Simulation summary

formula & case & theory & remark & result \\
\hline
amorphous ternary oxide containing gallium and zinc in a mole ratio of 1 to 1 & O atom (neighbours Ga at 1.80 Å (which has 4 O), Ga at 1.89 Å (5 O), Zn at 1.99 Å (5 O); 2.7 Å from the defect) at interstitial H (charge -1; as H on metal; nearest metals Ga at 1.6 Å, Ga at 2.5 Å, Zn at 2.7 Å, Ga at 2.8 Å and Zn at 3.0 Å) & LAK ΔSCF on r2SCAN geometries & not checked against measurements; a learned potential made the glass; usually not the lowest form at this charge; includes a lasting rearrangement of the glass; without the cell's charged background, about 0.2 eV higher per unit of positive charge & core-level O 1s binding-energy shift (relative to its element's mean in the defect-free film) -0.73 eV \\
A-type La$_2$O$_3$ & bismuth at the lanthanum position (Bi$_{\mathrm{La}}$), charge -2, atom: O with 1 Bi at 2.48 Å and 5 La at 2.54 to 2.77 Å, 2.5 Å from the defect & PBEsol ΔSCF on r2SCAN geometries & such values missed their lab check; metastable, as the same atoms form a lower defect & core-level O 1s binding-energy shift (relative to the same site in the perfect crystal) 0.08 eV; core-level O 1s binding-energy shift (relative to the mean over O's sites in the perfect crystal) -0.18 eV \\